According to HSEsol, Tl3TeBr (space group C2/m) has a calculated VBM–CBM gap of 0.95 eV. According to GGA-PBEsol, Sc3Ru2Tl (space group No. 123) has a calculated VBM–CBM gap of 0.00 eV. According to HSE12, InAl3BAs5 (space group No. 160) has a calculated VBM–CBM gap of 0.49 eV. According to r2SCAN+SOC, ordered TiNbSe0.25S0.75 (space group No. 107) has a calculated VBM–CBM gap of 0.00 eV.